formula, symmetry, system, theory, remark, result, measured
L10 NiFe, P4/mmm, +0.5% (110) biaxial strain, LDA, -, net magnetization 1.6 μB per atom, "unstrained Fe0.5Ni0.5 (alloy, Fm-3m): saturation moment per atom = 1.56 μB (single crystal, 300 K, disordered, volume magnetization)"
Ga4PAs2Sb, Amm2, -, r2SCAN+rVV10, doubtful: the gap is so narrow that the bands may be inverted, CBM effective mass 0.05 m₀, -
TlPS2Se2, C2, on the lattice of InPS2Se2, LDA, -, theoretical band gap 0.8 eV, -
MgGa4P4S, R3m, -, PET-MAD-S 1.6 (machine-learned potential), -, Voigt–Reuss–Hill shear modulus 40.74 GPa; Young's modulus E in the Hill approximation 103.1 GPa; elastic tensor component C11 141.0 GPa; elastic tensor component C12 44.07 GPa; elastic tensor component C13 34.82 GPa; elastic tensor component C33 150.9 GPa, -
CaBi2HfO6, R3, -3.6% (0001) biaxial strain, MACE-MPA-0 (machine-learned potential), -, lowest q = 0 optical phonon frequency ν_opt (minus sign if imaginary) 78.50 cm^-1, -
ordered Ti0.5Zr0.5Zn, P4/mmm, fixed ScZrZn2 cell, r2SCAN+SOC, -, theoretical band gap 0.0 eV, -
Cs2CaO2, P-3m1, -, PBEsol, -, bulk modulus B_0 20 GPa, -
Li2InGaTe4, I-4, at 8 GPa, r2SCAN, -, average volume per atom 26 A^3/atom, -
beta-BaHfP2O8, -, -, PBEsol, -, Voigt–Reuss–Hill shear modulus 42.42 GPa; Young's modulus E in the Hill approximation 106.1 GPa; elastic tensor component C11 169.7 GPa; elastic tensor component C12 77.73 GPa; elastic tensor component C13 30.71 GPa, -
La3Y3Zn3AlGa2, Imm2, -, vdW-DF, -, N(E) within ~0.4 eV of E_F 0.803 states/eV per atom, -
Sc2Sn2O7, C2/m, -, PBEsol, -, CBM effective mass 0.47 m₀, -
Ga5Al3Sb4As4, Amm2, -, PET-OMat-S (machine-learned potential), -, average volume per atom 27 A^3/atom, -
CdAu2F8, C2/m, fixed MgAu2F8 cell, DSH, -, theoretical band gap 6.1 eV, -
HfZrTi2Si2, Cm, -, r2SCAN, -, mean distance between the titanium site and the 15 closest atoms 3.091 Å, -
FeRu3Al4, P4/mmm, on the lattice of FeNi3Al4, r2SCAN, -, theoretical band gap 0.0 eV, -
Ti2CuPd5, I4/mmm, -, r2SCAN, -, spin polarization near E_F 83.88 %; maximum local spin moment 0.554 μB, -
SnSi7, Amm2, -, r2SCAN, -, lattice parameter a 3.943 Å; unit-cell edge length b 7.896 Å; c 11.17 Å; ρ_calc 3.011 g/cm3; average nearest-neighbor distance 2.381 Å; min. Si–1NN distance 2.334 Å, -
Ti2GaN, P6_3/mmc, -, r2SCAN, -, N(E) within ~0.2 eV of E_F 0.404 states/eV per atom, -
Ca3CdF4Cl4, Pm, -, rVV10, -, bulk modulus B_0 27 GPa, -
TiRhNi2, P4/mmm, -, LDA, -, net magnetization 0.0 μB per atom, -
CsRbHOI, Cm, -, PBEsol, -, avg. 1NN shell distance (I site) 2.920 Å, -
Sc4In2C, I4/mmm, on the lattice of Sc4In2O, r2SCAN, -, N(E) within ~0.2 eV of E_F 0.981 states/eV per atom, -
AuSi, Immm, -, PBEsol, -, enthalpy of formation 0.0 eV per atom, -
Co2PtNi2, C2/m, -, HSE06, -, enthalpy of formation -0.3 eV per atom, -